monoclinic CoPt4Ni3Si4 (Pm), neutral Pt vacancy (VPt) (12-fold site), pure-element reservoirs, 24-atom supercell / hybrid DFT (HSE06) (remark: doubtful: it includes the strain energy of another functional's geometry) / formation energy E_f 1.6 eV
tetragonal Rb2NaLiTe2 (P-4m2), neutral Na on the Li site (NaLi), pure-element reservoirs, 24-atom supercell / DFT (r2SCAN) / formation energy E_f 0.1 eV
orthorhombic SrGa4O7 (Pmn21), neutral Ga vacancy (VGa) (site 1 of 2), pure-element reservoirs, 48-atom supercell / SevenNet-0+D3(BJ) (machine-learned potential) / formation energy E_f 8.0 eV
hexagonal Zr6GaAl (P-6m2), neutral Zr vacancy (VZr) (site 1 of 2), pure-element reservoirs, 24-atom supercell / hybrid DFT (HSE06) (remark: doubtful: it includes the strain energy of another functional's geometry) / formation energy E_f 2.0 eV